Relaxed structures from a DFT study of atomic Al adsorbed on Al-terminated θ-CuAl2(001) precovered with 8.2 F per nm²

They can include metastable forms and reference structures, such as a clean host or a free molecule. Learned potentials proposed many of the starting structures, and made any amorphous part.

A slab (Al81Cu30F15), relaxed in rev-vdW-DF2 with the first 60 atoms held:
126
Lattice="13.5152 0 0 0 13.5152 0 0 0 22.5" pbc="T T F"
Al 2.275 0.068 6
Al 5.474 0.428 6
Al 13.447 2.275 6
Al 3.131 2.635 6
Al 7.681 2.771 6
Al 10.88 3.131 6
Al 5.338 4.978 6
Al 8.537 5.338 6
Al 13.087 5.474 6
Al 2.771 5.834 6
Al 10.744 7.681 6
Al 0.428 8.041 6
Al 4.978 8.177 6
Al 8.177 8.537 6
Al 2.635 10.384 6
Al 5.834 10.744 6
Al 10.384 10.88 6
Al 0.068 11.24 6
Al 8.041 13.087 6
Al 11.24 13.447 6
Cu 0 0 7.218
Cu 9.461 1.352 7.218
Cu 5.406 2.703 7.218
Cu 1.352 4.055 7.218
Cu 10.812 5.406 7.218
Cu 6.758 6.758 7.218
Cu 2.703 8.109 7.218
Cu 12.164 9.461 7.218
Cu 8.109 10.812 7.218
Cu 4.055 12.164 7.218
Al 3.987 0.924 8.435
Al 7.186 1.284 8.435
Al 11.736 1.419 8.435
Al 1.419 1.779 8.435
Al 9.393 3.627 8.435
Al 12.591 3.987 8.435
Al 3.627 4.122 8.435
Al 6.826 4.482 8.435
Al 1.284 6.33 8.435
Al 4.482 6.69 8.435
Al 9.033 6.826 8.435
Al 12.232 7.186 8.435
Al 6.69 9.033 8.435
Al 9.889 9.393 8.435
Al 0.924 9.529 8.435
Al 4.122 9.889 8.435
Al 12.096 11.736 8.435
Al 1.779 12.096 8.435
Al 6.33 12.232 8.435
Al 9.529 12.591 8.435
Cu 0 0 9.653
Cu 9.461 1.352 9.653
Cu 5.406 2.703 9.653
Cu 1.352 4.055 9.653
Cu 10.812 5.406 9.653
Cu 6.758 6.758 9.653
Cu 2.703 8.109 9.653
Cu 12.164 9.461 9.653
Cu 8.109 10.812 9.653
Cu 4.055 12.164 9.653
Al 5.594 0.366 10.66
Al 11.018 3.067 10.729
Al 13.145 5.611 10.712
Al 2.89 5.817 10.702
Al 8.185 8.521 10.716
Al 2.624 10.394 10.714
Al 0.104 11.207 10.695
Al 2.278 0.136 10.833
Al 7.654 2.761 10.816
Al 8.499 5.297 10.757
Al 10.769 7.665 10.839
Al 10.372 10.896 10.787
Al 11.203 13.417 10.823
Al 3.154 2.657 10.914
Al 5.391 4.969 10.877
Al 0.444 8.097 10.915
Al 4.98 8.167 10.94
Al 5.821 10.696 10.915
Al 8.144 13.033 10.938
Al 0.066 2.214 10.97
Cu 13.392 0.007 12.129
Cu 9.444 1.321 12.149
Cu 1.388 4.028 12.147
Cu 10.813 5.452 12.103
Cu 6.715 6.697 12.143
Cu 2.681 8.193 12.141
Cu 8.074 10.842 12.102
Cu 4.038 12.134 12.105
Cu 5.407 2.808 12.181
Cu 12.142 9.361 12.151
Al 9.308 3.659 12.797
Al 12.586 4.054 12.84
Al 4.143 0.858 12.944
Al 1.401 6.325 12.944
Al 12.067 11.647 12.92
Al 1.571 12.033 12.947
Al 7.008 1.074 12.981
Al 9.004 6.863 12.993
Al 9.824 9.356 12.991
Al 3.668 4.432 13.186
Al 7.164 8.878 13.213
Al 11.699 1.356 13.264
Al 3.34 10.174 13.326
Al 4.451 6.922 13.408
Al 0.716 9.506 13.43
Al 6.263 12.087 13.393
Al 11.919 7.221 13.514
Al 6.483 4.645 13.56
Al 1.742 2.639 14.127
F 12.035 2.935 14.149
F 8.163 4.021 14.142
F 0.052 6.561 14.134
F 10.736 11.884 14.15
Al 9.527 13.291 14.055
F 2.872 1.197 14.199
F 10.922 0.738 14.809
F 3.067 3.679 14.796
F 11.199 7.351 15.038
F 5.92 4.865 15.143
F 4.755 7.705 15.066
F 0.57 9.084 15.059
Al 5.559 9.437 15.074
F 3.849 10.031 15.095
F 5.991 11.301 15.057
F 8.508 12.917 15.329
F 0.713 2.237 15.37

A slab (Al80Cu30F15), relaxed in rev-vdW-DF2 with the first 60 atoms held:
125
Lattice="13.5152 0 0 0 13.5152 0 0 0 22.5" pbc="T T F"
Al 2.275 0.068 6
Al 5.474 0.428 6
Al 13.447 2.275 6
Al 3.131 2.635 6
Al 7.681 2.771 6
Al 10.88 3.131 6
Al 5.338 4.978 6
Al 8.537 5.338 6
Al 13.087 5.474 6
Al 2.771 5.834 6
Al 10.744 7.681 6
Al 0.428 8.041 6
Al 4.978 8.177 6
Al 8.177 8.537 6
Al 2.635 10.384 6
Al 5.834 10.744 6
Al 10.384 10.88 6
Al 0.068 11.24 6
Al 8.041 13.087 6
Al 11.24 13.447 6
Cu 0 0 7.218
Cu 9.461 1.352 7.218
Cu 5.406 2.703 7.218
Cu 1.352 4.055 7.218
Cu 10.812 5.406 7.218
Cu 6.758 6.758 7.218
Cu 2.703 8.109 7.218
Cu 12.164 9.461 7.218
Cu 8.109 10.812 7.218
Cu 4.055 12.164 7.218
Al 3.987 0.924 8.435
Al 7.186 1.284 8.435
Al 11.736 1.419 8.435
Al 1.419 1.779 8.435
Al 9.393 3.627 8.435
Al 12.591 3.987 8.435
Al 3.627 4.122 8.435
Al 6.826 4.482 8.435
Al 1.284 6.33 8.435
Al 4.482 6.69 8.435
Al 9.033 6.826 8.435
Al 12.232 7.186 8.435
Al 6.69 9.033 8.435
Al 9.889 9.393 8.435
Al 0.924 9.529 8.435
Al 4.122 9.889 8.435
Al 12.096 11.736 8.435
Al 1.779 12.096 8.435
Al 6.33 12.232 8.435
Al 9.529 12.591 8.435
Cu 0 0 9.653
Cu 9.461 1.352 9.653
Cu 5.406 2.703 9.653
Cu 1.352 4.055 9.653
Cu 10.812 5.406 9.653
Cu 6.758 6.758 9.653
Cu 2.703 8.109 9.653
Cu 12.164 9.461 9.653
Cu 8.109 10.812 9.653
Cu 4.055 12.164 9.653
Al 11.014 3.075 10.648
Al 5.577 0.366 10.691
Al 2.916 5.767 10.696
Al 8.29 8.479 10.669
Al 0.127 11.199 10.724
Al 2.274 0.114 10.811
Al 13.095 5.56 10.791
Al 5.019 8.208 10.842
Al 2.661 10.369 10.85
Al 10.368 10.908 10.798
Al 11.217 13.445 10.82
Al 0.076 2.235 10.944
Al 3.139 2.68 10.938
Al 7.708 2.769 10.87
Al 8.541 5.313 10.887
Al 10.874 7.646 10.943
Al 0.43 8.132 10.923
Al 5.831 10.745 10.909
Al 8.136 13.03 10.88
Al 5.478 4.885 10.957
Cu 13.437 0.004 12.089
Cu 9.488 1.266 12.141
Cu 5.417 2.63 12.123
Cu 1.364 4.086 12.117
Cu 10.779 5.439 12.105
Cu 6.799 6.721 12.104
Cu 2.709 8.155 12.11
Cu 8.05 10.844 12.11
Cu 4.043 12.102 12.139
Cu 12.163 9.475 12.158
Al 3.97 0.854 12.928
Al 1.247 6.36 12.859
Al 4.338 6.55 12.931
Al 12.014 11.755 12.908
Al 7.097 1.032 12.966
Al 9.653 3.517 12.965
Al 12.51 3.941 12.967
Al 6.943 8.94 13.033
Al 9.78 9.345 12.988
Al 1.607 12.045 12.967
Al 11.846 1.498 13.229
Al 9.131 6.895 13.284
Al 4.091 9.914 13.313
Al 6.248 12.156 13.45
Al 4.42 4.148 13.73
Al 1.386 9.616 13.658
Al 7.119 5.102 13.853
Al 1.747 2.858 14.13
Al 12.421 8.132 14.127
Al 9.68 0.036 14.221
F 2.704 1.28 14.184
F 8.309 3.747 14.191
F 13.511 6.645 14.171
F 5.529 9.158 14.184
F 10.73 12.041 14.194
F 2.973 9.73 14.746
F 8.267 6.154 14.815
F 11.149 0.926 14.861
F 3.203 3.634 14.972
F 5.881 4.441 14.959
F 0.299 9.013 14.982
F 5.835 11.637 15.007
F 11.323 7.767 15.34
F 0.629 2.619 15.352
F 8.664 13.319 15.518
